Calculated properties

* beta-Ga2O3 in C2/m, F on O's site next to Mg on Ga's site, charge 0, on the O site with 3 Ga at 1.84 to 1.94 Å and the Ga site with 6 O at 1.94 to 2.07 Å: DFT (r2SCAN) (remark: such values missed their lab check, which had only other elements) initial-state Ga 2p core-level binding energy shift relative to the pristine crystal for an atom 2.5 Å from the defect center 0.37 eV, initial-state Ga 2p core-level binding energy shift relative to the pristine crystal for an atom 2.6 Å from the defect center 0.62 eV, initial-state Ga 2p core-level binding energy shift relative to the pristine crystal for an atom 3.8 Å from the defect center -0.24 eV
* alpha-GaN, Ga-site Li complexed with N-site P, charge state -2: DFT (r2SCAN) (remark: such values missed their lab check, which had only other elements) initial-state contribution to the Ga 2p XPS binding-energy shift from the pristine crystal, averaged over 3 atoms 2.9 Å from the defect centre -0.78 eV, initial-state contribution to the Ga 2p XPS binding-energy shift from the pristine crystal, averaged over 5 atoms 3.2 Å from the defect centre -0.94 eV, initial-state contribution to the Ga 2p XPS binding-energy shift from the pristine crystal, averaged over 3 atoms 3.7 Å from the defect centre -0.94 eV